1. sapphire (Al$_2$O$_3$), N$_{O}$–Ga$_{Al}$ complex, charge -1, atom: N with 3 Al at 1.82 to 1.90 Å and 1 Ga at 1.83 Å, part of the defect: r2SCAN ΔSCF (remark: such values missed their lab check) N 1s core-level shift with respect to N_O in the -1 charge state 0.37 eV, N 1s initial-state CLS vs. N_O (q = -1) 0.55 eV, core-hole screening contribution to the N 1s binding-energy shift with respect to substitutional N_O with charge -1 -0.18 eV
2. pristine Ru(0001), reaction AlMe2(OiPr) → AlMe(OiPr)* + Me* (AlMe2(OiPr) = isopropoxodimethylaluminium) at a full inhibitor layer of acetic acid (bound by AcOH → C2H3O2* + ½ H2; 7.6 per nm²), less one molecule per cell,, 10 Pa gas pressure, 1.57 nm² cell: transition-state theory on rev-vdW-DF2//r2SCAN+rVV10 (remark: not checked against measurements; from a constrained structure, not a true saddle; the product can fall back, so it assumes a further step that takes 1 s; with estimated vibrations) log10 of net reaction events per site per second at 150 °C, disregarding competing reactions -4.2, log10 of net reaction events per site per second at 250 °C, disregarding competing reactions -3.9, log10 of net reaction events per site per second at 350 °C, disregarding competing reactions -3.9